Compound; Space group; Case; Functional; Remark; Result
face-centered cubic nickel; -; (110)-oriented surface, 3.7-Å-thick slab; DFT-PBEsol; -; "mean distance to the nearest neighbour 2.318 Å; distance between the film's outermost nuclei 2.274 Å; shortest distance between two atoms 2.274 Å"
SnPtS2Se2; P2/m, no. 10; isolated sheet, layer count 2; r²SCAN+D3(BJ); -; "mean distance to the nearest neighbour 2.465 Å; height between the outermost atoms 8.651 Å; mean spacing of the layers 5.776 Å"
Mn2SbBi; P-6m2, no. 187; (11-20)-oriented surface, 8.4-Å-thick slab; DFT-PBE; -; "mean distance to the nearest neighbour 2.738 Å; distance between the film's outermost nuclei 6.668 Å; shortest distance between two atoms 2.708 Å"
P2S3; P-1; sheet, 2 layers; PBE+D3(BJ); -; "mean distance to the nearest neighbour 2.136 Å; height between the outermost atoms 7.139 Å; mean spacing of the layers 4.776 Å"
Mg2SSe; P3m1, no. 156; (11-20)-oriented surface, 6.2-Å-thick slab; DFT-PBE; -; "mean distance to the nearest neighbour 2.439 Å; distance between the film's outermost nuclei 4.545 Å; shortest distance between two atoms 2.372 Å"
1T-titanium(IV) selenide; -; isolated sheet, 1L; PBE+D3(BJ); -; "mean distance to the nearest neighbour 2.548 Å; height between the outermost atoms 3.134 Å; lattice constant a 3.480 Å"
LaSbTe; P4/nmm, no. 129; (100)-oriented surface, 4.4-Å-thick slab; DFT-PBEsol; -; "mean distance to the nearest neighbour 3.035 Å; distance between the film's outermost nuclei 3.746 Å; shortest distance between two atoms 2.933 Å"
HfSn2SSe5; Cm, no. 8; isolated sheet, 1L; r²SCAN+D3(BJ); -; "mean distance to the nearest neighbour 2.652 Å; height between the outermost atoms 3.216 Å; lattice constant a 3.765 Å; lattice constant b 19.76 Å"
B2Te5; I4/m, no. 87; (100)-oriented surface, 3.8-Å-thick slab; DFT-r2SCAN; doubtful: the cell's symmetry or starting geometry may have kept it from a lower structure; "mean distance to the nearest neighbour 2.380 Å; distance between the film's outermost nuclei 2.403 Å"
NiCu2; C2/m, no. 12; (110)-oriented surface, 7.4-Å-thick slab; DFT-PBE; -; "mean distance to the nearest neighbour 2.446 Å; distance between the film's outermost nuclei 6.432 Å; shortest distance between two atoms 2.362 Å"
PtNiSi2; Pmn21, no. 31; (100)-oriented surface, 3.5-Å-thick slab; DFT-PBEsol; -; "mean distance to the nearest neighbour 2.239 Å; distance between the film's outermost nuclei 1.787 Å; shortest distance between two atoms 2.193 Å"
strontium hafnium oxide (SrHfO3); Pnma, no. 62; (100)-oriented surface, 11.5-Å-thick slab; DFT-PBEsol; -; "mean distance to the nearest neighbour 2.100 Å; distance between the film's outermost nuclei 10.51 Å; shortest distance between two atoms 1.923 Å"
Al3In2GaTe2Se4; -; isolated sheet; DFT-PBEsol; -; "mean distance to the nearest neighbour 2.525 Å; height between the outermost atoms 5.387 Å; lattice constant a 3.925 Å; lattice constant b 20.34 Å; mean distance from In to its 4 nearest neighbours 2.689 Å; mean distance from Al to its 4 nearest neighbours 2.560 Å"
Mg2CdZn3O6; P31m, no. 157; (10-10)-oriented surface, 14.9-Å-thick slab; DFT-PBEsol; -; "mean distance to the nearest neighbour 1.956 Å; distance between the film's outermost nuclei 13.66 Å; shortest distance between two atoms 1.866 Å"
nickel phosphorus triselenide (NiPSe3); -; isolated sheet; DFT-PBE; not the ground state; "mean distance to the nearest neighbour 2.296 Å; height between the outermost atoms 3.149 Å; lattice constant a 6.179 Å; mean distance from Se to its nearest neighbour 2.243 Å"
CdZn3O4; P3m1, no. 156; (11-20)-oriented surface, 6.7-Å-thick slab; DFT-PBE; -; "mean distance to the nearest neighbour 1.956 Å; distance between the film's outermost nuclei 5.601 Å; shortest distance between two atoms 1.880 Å"